Computed values

Ti4AlC3 [P63/mmc] by r²SCAN => energy cost of the most favourable interchange of two atoms of different species 2.92 eV